Calculated properties

Formula & Space group & Functional & Result \\
\hline
CaLaCr2O6 & Pmn21 & r²SCAN+U & elastic constant C$_{44}$ 88.0 GPa; elastic constant C$_{55}$ 96.3 GPa; elastic constant C$_{66}$ 109 GPa \\
hexagonal ordered Ba$_{0.5}$Sr$_{0.5}$Sb & P-62m, #189 & r²SCAN+rVV10 & elastic constant C$_{11}$ 54.9 GPa; elastic constant C$_{12}$ 26.1 GPa; elastic constant C$_{13}$ 21.8 GPa; elastic constant C$_{33}$ 54.4 GPa; elastic constant C$_{44}$ 22.5 GPa \\
cubic AgPtLa$_{4}$ & F-43m, #216 & r²SCAN & elastic constant C$_{11}$ 61.0 GPa; elastic constant C$_{12}$ 39.8 GPa; elastic constant C$_{44}$ 14.9 GPa \\
NbCoIr2 & Amm2 & r²SCAN & elastic constant C$_{11}$ 529 GPa; elastic constant C$_{12}$ 160 GPa; elastic constant C$_{13}$ 151 GPa; elastic constant C$_{22}$ 490 GPa; elastic constant C$_{23}$ 190 GPa; elastic constant C$_{33}$ 500 GPa \\
triclinic C$_{18}$H$_{20}$N$_{4}$O$_{8}$ & P-1, #2 & r²SCAN+rVV10 & elastic constant C$_{11}$ 28.4 GPa; elastic constant C$_{12}$ 7.6 GPa; elastic constant C$_{13}$ 13.5 GPa; elastic constant C$_{22}$ 19.6 GPa; elastic constant C$_{23}$ 8.8 GPa; elastic constant C$_{33}$ 27.4 GPa \\
triclinic RhCoCa$_{2}$O$_{6}$ & P-1, #2 & r²SCAN+U & elastic constant C$_{44}$ 56.0 GPa; elastic constant C$_{55}$ 72.0 GPa; elastic constant C$_{66}$ 89.1 GPa; elastic constant C$_{14}$ 1.0 GPa; elastic constant C$_{15}$ 13.2 GPa; elastic constant C$_{16}$ 5.5 GPa \\
monoclinic CdBiO$_{2}$Cl & P2$_{1}$/m, #11 & r²SCAN+rVV10 & elastic constant C$_{11}$ 71.1 GPa; elastic constant C$_{12}$ 43.6 GPa; elastic constant C$_{13}$ 34.6 GPa; elastic constant C$_{22}$ 122 GPa; elastic constant C$_{23}$ 59.0 GPa; elastic constant C$_{33}$ 105 GPa \\
triclinic K$_{2}$In$_{2}$B$_{2}$P$_{4}$O$_{18}$H$_{2}$ & P-1, #2 & r²SCAN & elastic constant C$_{24}$ -3.2 GPa; elastic constant C$_{25}$ 4.7 GPa; elastic constant C$_{26}$ -4.0 GPa; elastic constant C$_{34}$ -16.8 GPa; elastic constant C$_{35}$ 8.0 GPa; elastic constant C$_{36}$ -11.9 GPa \\
orthorhombic Pt$_{2}$Mg$_{4}$LaCa & Amm2, #38 & r²SCAN & elastic constant C$_{44}$ 27.7 GPa; elastic constant C$_{55}$ 26.8 GPa; elastic constant C$_{66}$ 43.7 GPa \\
cubic RhNiTiHf & F-43m, #216 & r²SCAN & elastic constant C$_{11}$ 187 GPa; elastic constant C$_{12}$ 165 GPa; elastic constant C$_{44}$ 28.5 GPa \\
orthorhombic Ga$_{2}$Mg$_{5}$Sr & Immm, #71 & r²SCAN & elastic constant C$_{11}$ 70.0 GPa; elastic constant C$_{12}$ 21.5 GPa; elastic constant C$_{13}$ 29.2 GPa; elastic constant C$_{22}$ 95.0 GPa; elastic constant C$_{23}$ 13.2 GPa; elastic constant C$_{33}$ 77.1 GPa \\
rhombohedral CuRh$_{2}$MgSc$_{4}$ & R-3m, #166 & r²SCAN & elastic constant C$_{11}$ 150 GPa; elastic constant C$_{12}$ 83.5 GPa; elastic constant C$_{13}$ 81.5 GPa; elastic constant C$_{33}$ 144 GPa; elastic constant C$_{44}$ 23.1 GPa; elastic constant C$_{14}$ -3.5 GPa \\
orthorhombic InCuY$_{2}$Te$_{4}$ & Cmcm, #63 & r²SCAN+rVV10 & elastic constant C$_{11}$ 78.6 GPa; elastic constant C$_{12}$ 30.8 GPa; elastic constant C$_{13}$ 20.8 GPa; elastic constant C$_{22}$ 61.3 GPa; elastic constant C$_{23}$ 29.7 GPa; elastic constant C$_{33}$ 75.1 GPa \\
Ba2FeAs2 & Ibam & r²SCAN+rVV10 & elastic constant C$_{11}$ 73.8 GPa; elastic constant C$_{12}$ 28.5 GPa; elastic constant C$_{13}$ 26.1 GPa; elastic constant C$_{22}$ 80.8 GPa; elastic constant C$_{23}$ 16.9 GPa; elastic constant C$_{33}$ 88.5 GPa \\
triclinic PdCuCl$_{4}$ & P-1, #2 & r²SCAN+rVV10 & elastic constant C$_{11}$ 27.1 GPa; elastic constant C$_{12}$ 8.9 GPa; elastic constant C$_{13}$ 12.5 GPa; elastic constant C$_{22}$ 23.7 GPa; elastic constant C$_{23}$ 14.0 GPa; elastic constant C$_{33}$ 87.4 GPa \\
orthorhombic MoScGe & Pnma, #62 & r²SCAN & elastic constant C$_{11}$ 241 GPa; elastic constant C$_{12}$ 109 GPa; elastic constant C$_{13}$ 79.7 GPa; elastic constant C$_{22}$ 187 GPa; elastic constant C$_{23}$ 97.2 GPa; elastic constant C$_{33}$ 294 GPa \\